Calculated properties

SrNiGaGe2 [I4mm]; r2SCAN; V/N 19.1 Å³/atom